DFT results

When orthorhombic C3 Nb1 Ta2 in No. 71 is calculated with DFT (PBEsol), the density of states within about 0.2 eV of the Fermi level is 0.313 states/eV per atom, the shear modulus (Hill average) is 224.0 GPa and the Young's modulus (Hill average) is 550.1 GPa.

We ran DFT (LDA) on a monoclinic Ge2 Si2 Ti1 Zr1(100) slab in No. 5 (8.7 Å slab) and found that its density of states within about 0.2 eV of the Fermi level is 0.459 states/eV per atom.

We ran PBE+D3 on a rhombohedral Ge1 Sn1(0001) slab in No. 166 (14.1-Å-thick slab passivated with hydrogen) (remark: doubtful) and found that its density of states within about 0.2 eV of the Fermi level is 0.023 states/eV per atom.

We ran PBE+D3 on a rhombohedral Ag(0001) slab in No. 166 (21.0 Å slab) and found that its density of states within about 0.2 eV of the Fermi level is 0.299 states/eV per atom.

We ran r2SCAN+rVV10+SOC on the (010) surface of TiNbB2 in Amm2 (4.9 Å film) and found that its density of states within about 0.2 eV of the Fermi level is 0.917 states/eV per atom.

We ran DFT (PBEsol) on a monoclinic Al2 Ni1 Zn1 Zr2(010) slab in No. 12 (7.6 Å slab) and found that its density of states within about 0.2 eV of the Fermi level is 0.903 states/eV per atom.

We ran DFT (PBEsol) on tetragonal N1 Ta1 V1 in No. 129 and found that its density of states within about 0.2 eV of the Fermi level is 0.414 states/eV per atom.

We ran DFT (PBE) on a C54 TiSi2(001) slab (4.3 Å slab) and found that its density of states within about 0.2 eV of the Fermi level is 0.799 states/eV per atom.